Simulation summary

Cu2MgSiTe3S in Cm | r2SCAN with spin–orbit coupling (remark: The undoped crystal's own electrons and holes change the coefficient by 10 μV/K or more up to 10¹⁸ per cm³ at 900 K, and the second set's often at heavier doping and lower temperature too. Those values hang on the gap, and on giving electrons and holes the same relaxation time. r2SCAN usually makes a gap too narrow. HSE06 gives these bands a gap of 1.62 eV) | relaxation-time-normalized electrical conductivity of the undoped crystal along its most conductive axis at 600 K 0.00011 ×10¹⁸ per Ω m s | relaxation-time-normalized electrical conductivity of the undoped crystal along its most conductive axis at 900 K 0.0093 ×10¹⁸ per Ω m s | second-largest principal value of intrinsic σ/τ at 600 K 6.4e-05 ×10¹⁸ per Ω m s | second-largest principal value of intrinsic σ/τ at 900 K 0.0050 ×10¹⁸ per Ω m s | lowest principal conductivity over scattering time at 600 K without doping 6.1e-05 ×10¹⁸ per Ω m s | lowest principal conductivity over scattering time at 900 K without doping 0.0048 ×10¹⁸ per Ω m s
HoHO in F-43m, electrons | r2SCAN with spin–orbit coupling | Seebeck coefficient at 300 K and a carrier concentration of 1e+18 cm⁻³ -600 μV/K | Seebeck coefficient at 300 K and a carrier concentration of 1e+19 cm⁻³ -402 μV/K | Seebeck coefficient at 300 K and a carrier concentration of 1e+20 cm⁻³ -212 μV/K | Seebeck coefficient at 300 K and a carrier concentration of 1e+21 cm⁻³ -74 μV/K
Bi4Ge3O12 in I-43d, electrons | r2SCAN with spin–orbit coupling | peak relaxation-time-normalized power factor at 300 K 10 ×10¹⁰ W/(m K² s) | peak relaxation-time-normalized power factor at 600 K 12 ×10¹⁰ W/(m K² s) | peak relaxation-time-normalized power factor at 900 K 13 ×10¹⁰ W/(m K² s)
La$_{3}$Au$_{3}$Bi$_{4}$ in I-43d | r2SCAN and r2SCAN+rVV10 | ω$_{LO}$,max 134 cm^-1